Co substituting for Ru at the Σ9 (221)[1-10] symmetric tilt grain boundary in CsCl-type RuAl, substituting for Ru 1.3 Å from the boundary plane, one solute atom per 0.80 nm² by r2SCAN meta-GGA (remark: not checked against measurements) → segregation energy from a substitutional site in bulk RuAl (negative if bound) -0.08 eV
Ta_Ru at the RuAl(110)/α-quartz SiO2(0001) coincidence interface with O-terminated SiO2, 1 solute per 1.26 nm², 10:6 surface unit cell match, twist angle 0°, SiO2 strain 1.1% and -1% by DFT (PBEsol) (remark: not checked against measurements; an idealized interface, with no sites tried inside the SiO2; the partner has distorted; the interface was relaxed in a higher electronic state) → segregation energy from a substitutional site in bulk RuAl (negative if bound) (most stable site) -2.43 eV